DFT results

* p(2×2) asymmetric-dimer phase of bare Ge(100), band of the Ge-N stretch of N bonded to two C and Ge (one mode per cell) at the reacting site after the step SiMe3(NMe2) → SiMe3* + NMe2*, 1.3 nm² cell: r²SCAN+rVV10 (remark: the product may have lower forms) mean bond length ⟨r⟩ of the stretching bonds 1.872 angstrom, Cartesian interatomic force constant along the bond 13.8 eV/Å², relative contribution of the named vibration to the band 60 %
* (101) surface of α-cristobalite SiO2 with 4.9 Q³ silanols/nm², band of the antisymmetric La-O stretch of OH bonded to La (one mode per cell) at the reacting site before the step La-O-H* + Hf(NMe2)4 → La-O-Hf(NMe2)3* + HNMe2 (earlier: LaCp3 binds at O-H and loses Cp as CpH, then H2O replaces the grafted group's Cp with OH, releasing CpH (twice)), 1.6 nm² cell: r²SCAN+rVV10 (remark: other bonds also changed, which the equation doesn't show) mean bond length ⟨r⟩ of the stretching bonds 2.226 angstrom, Cartesian interatomic force constant along the bond 9.8 eV/Å²